First-principles data

Formula & Symmetry & Theory & Result \\
\hline
SnHfCa2O6 & Amm2, no. 38 & LAK & electron band mass 0.39 mₑ \\
Ni3Fe & I4/mmm & PBEsol & lattice parameter a 3.485 Å; c-axis lattice parameter 6.976 Å; crystal density 9.093 g cm⁻³; mean nearest-neighbour (NN) spacing 2.464 Å \\